Computed values

| compound | symmetry | method | estimated E_abs (Ce³⁺, lowest 4f→5d) [eV] |
|---|---|---|---|
| cubic HOY | No. 216 | r2SCAN+U ΔSCF, scaled to measurement | 2.48 |